Simulation summary

## tetragonal P42/nmc Hf0.75Zr0.25O2 with Ge substituting 3.12% of the cations, fully relaxed, single Hf23Zr8GeO64 SQS
r²SCAN+rVV10 results
effective coordination number of Ge: 4.0
mean bond length of Ge: 1.791 Å
effective coordination number of Hf: 6.5
mean bond length of Hf: 2.133 Å
effective coordination number of Zr: 6.7
mean bond length of Zr: 2.151 Å